DFT results

- Mn1 S1 in #166, neutral boron interstitial, 28-atom simulation cell: PBEsol greatest distance moved by any host atom 1.543 angstrom
- Ni1 O1 in #166, neutral native oxygen interstitial, 28-atom simulation cell: PBEsol greatest distance moved by any host atom 0.704 angstrom